RbCdP in P-6m2, same cell size and shape as CsCdP by PBEsol+D3(BJ) (remark: doubtful: the gap is so narrow that the bands may be crossed or inverted) => calculated smallest valence-to-conduction band gap at the same k-point 0.191 eV